At the r²SCAN level, the (11$\bar{2}$1) surface of Nb$_5$WOs$_2$ (P3$_1$21) shows an E$_{surf}$ of 3.06 J/m^2.
At the r²SCAN level, the (110) surface of NiAlSi (F-43m) (no spin) shows an E$_{surf}$ of 1.79 J/m^2.
At the r²SCAN level, the (10-11) surface of ZrReSi (P-62m) shows an E$_{surf}$ of 2.86 J/m^2.
According to r2SCAN+rVV10, the (0 0 1) surface of Li$_3$IrPd$_4$Cd$_4$In$_4$ (P4/mmm) has an E$_{surf}$ of 1.14 J/m^2.
At the r²SCAN level, the (1 0 3) surface of LuHf$_2$Pt$_3$Sn$_2$Bi (I$\bar{4}$m2) (remark: may be polar) shows an E$_{surf}$ of 1.57 J/m^2.
According to PBEsol, the (110) surface of Pa4Ge3 (I-43d) has an E$_{surf}$ of 1.62 J/m^2.
According to r²SCAN, the (0 0 1) surface of La$_7$PdTa$_7$MoO$_{32}$ (P1) has an E$_{surf}$ of 0.86 J/m^2.
At the r²SCAN level, the (321) surface of BaNi2P4 (I4/mmm) (no spin) shows an E$_{surf}$ of 0.69 J/m^2.
According to r²SCAN, the (1 0 0) surface of K$_2$W$_3$S$_4$ (Pm$\bar{3}$m) has an E$_{surf}$ of 0.35 J/m^2.
At the r²SCAN level, the (20-1) surface of ZrTa3N6 (P21/m) shows an E$_{surf}$ of 1.41 J/m^2.
According to r2SCAN+rVV10, the (1 0 0) surface of In$_4$PbBi$_3$ (I4/mcm) has an E$_{surf}$ of 0.48 J/m^2.
At the r²SCAN level, the (10-11) surface of Be4GeSi2BC3N (R3m) (remark: may be polar) shows an E$_{surf}$ of 2.15 J/m^2.
According to r²SCAN, the (2 2 1) surface of PtAg$_3$ (Pm$\bar{3}$m) has an E$_{surf}$ of 1.23 J/m^2.
At the r²SCAN level, the (0 0 1) surface of La$_2$TmRu$_2$ (I4/mmm) shows an E$_{surf}$ of 0.36 J/m^2.
According to r2SCAN+rVV10, the (11$\bar{2}$0) surface of CaMgCu$_2$P$_2$ (P$\bar{3}$m1) has an E$_{surf}$ of 1.13 J/m^2.
According to r2SCAN+rVV10, the (12-32) surface of COS (R3m) has an E$_{surf}$ of 0.13 J/m^2.
According to r²SCAN, the (001) surface of Li8Th3HfTe12 (C2) has an E$_{surf}$ of 0.34 J/m^2.
According to r²SCAN, the (0 0 1) surface of Ca$_3$MoO$_6$ (P2$_1$/c) has an E$_{surf}$ of 1.04 J/m^2.
According to r2SCAN+rVV10, the (1 1 2) surface of TlInTeO$_6$ (Cmmm) has an E$_{surf}$ of 1.26 J/m^2.
At the r2SCAN+rVV10 level, the (1 1 0) surface of anti-Ruddlesden-Popper Sr$_4$P$_2$O (I4/mmm) (remark: may be polar) shows an E$_{surf}$ of 1.32 J/m^2.
At the r2SCAN+rVV10 level, the (102) surface of defect chalcopyrite CdAl2Te4 (I-4) shows an E$_{surf}$ of 0.55 J/m^2.
At the r²SCAN level, the (1 0 0) surface of KIn$_4$ (I4/mmm) shows an E$_{surf}$ of 0.47 J/m^2.
According to r²SCAN, the (1 1 1) surface of XA-type Fe$_2$CoSi has an E$_{surf}$ of 2.56 J/m^2.
According to r²SCAN, the (1 0 4) surface of BaSrCaH$_4$Br$_2$ (P4/nmm) has an E$_{surf}$ of 0.37 J/m^2.